Crystal  Space group  Method  Remark  Highest optical phonon frequency at Γ [cm^-1]
GeSiN2O  Cc  PET-OMAD-S (machine-learned potential)  without LO-TO splitting  980